{"compound": "AgCl", "space_group": "P42/mnm", "method": "PET-OMat-S (machine-learned potential)", "ΔH_f [eV atom⁻¹]": -0.59, "expt.": "AgCl (Fm-3m): formation enthalpy = -127.1 kJ/mol, or -0.6587 eV/atom (298 K)"}
{"compound": "trigonal Cd2SnS2Se", "space_group": "P3m1, #156", "system": "(11-20) slab, 5.9-Å-thick slab", "method": "DFT-r2SCAN", "surface energy γ [J/m^2]": 0.59}
{"compound": "tetragonal LaCoIrGe2", "space_group": "I-4m2, #119", "system": "(100) slab, 6.1-Å-thick slab", "method": "PET-OMat-S (machine-learned potential)", "surface energy γ [J/m^2]": 1.37}
{"compound": "tetragonal CaGa2SiN4", "space_group": "I-42m, #121", "system": "neutral interstitial nitrogen (N_{i}), 32-atom supercell", "method": "DFT-HSE06", "largest atomic shift in the host crystal [Å]": 0.654}